## single Cu adatom on one pseudomorphic layer of Ru grown on Pt(111)
GGA-PBEsol results
remark: the added element's arrangement is assumed
adatom–Ru bond length (shortest) at the lowest-barrier diffusion transition state: 2.39 angstrom
transition-state height above the clean surface's topmost atom, for the lowest-barrier hop: 1.80 angstrom
net Bader charge at the saddle point of the lowest-energy hopping path: 0.07 e
abs(μ_spin) on the adatom (Hirshfeld, easiest-hop saddle): 0.00 Bohr magnetons